Calculated properties

Na$_2$La$_2$SnSe$_5$ (space group C2/m, No. 12), ion: Na, by: vacancy, directions: 1 | a learned potential (on structures that it relaxed and DFT didn't) | MLIP energy barrier for sodium migration via the vacancy mechanism 0.99 eV
Na$_4$Al$_3$Si$_3$O$_{12}$(O$_2$) (space group C2, No. 5), ion: Na, by: vacancy, directions: 1 | a learned potential (on structures that it relaxed and DFT didn't) | MLIP energy barrier for sodium migration via the vacancy mechanism 0.59 eV
NaLi$_2$Cl$_3$ (space group Cmc2$_1$, No. 36), ion: Na, by: vacancy | the learned potential PET-MAD (on structures that it relaxed and DFT didn't) | MLIP energy barrier for sodium migration via the vacancy mechanism 0.21 eV
Na$_2$NiMnO$_4$ (space group P2/c, No. 13), ion: Na, by: vacancy | the learned potential PET-OMat (on structures that it relaxed and DFT didn't) | MLIP energy barrier for sodium migration via the vacancy mechanism 0.85 eV
NaCoFeO3 (space group Cc), ion: Na, by: vacancy | the learned potential PET-OMat (on structures that it relaxed and DFT didn't) | MLIP energy barrier for sodium migration via the vacancy mechanism 0.51 eV | 3D percolation barrier for sodium vacancy hopping, computed with a machine-learning force field (MLFF) 3.11 eV
Na2W2O7 (space group Cmc21), ion: Na, by: vacancy, directions: 1 | a learned potential (on structures that it relaxed and DFT didn't) | MLIP energy barrier for sodium migration via the vacancy mechanism 1.04 eV
ZrNa2GeSe4 (space group P2/m, no. 10), ion: Na, by: vacancy, directions: 1 | a learned potential (on structures that it relaxed and DFT didn't) | MLIP energy barrier for sodium migration via the vacancy mechanism 0.69 eV
NaW2O6 (space group P4/mmm), ion: Na, by: vacancy | the learned potential PET-MAD (on structures that it relaxed and DFT didn't) | MLIP energy barrier for sodium migration via the vacancy mechanism 1.89 eV
O3-NaCrO2 (space group R-3m), ion: Na, by: vacancy | the learned potential PET-OMat (on structures that it relaxed and DFT didn't) | MLIP energy barrier for sodium migration via the vacancy mechanism 0.97 eV
B1 NaF, ion: Na, by: vacancy | the learned potential PET-MAD (on structures that it relaxed and DFT didn't) | MLIP energy barrier for sodium migration via the vacancy mechanism 0.75 eV | 3D percolation barrier for sodium vacancy hopping, computed with a machine-learning force field (MLFF) 0.75 eV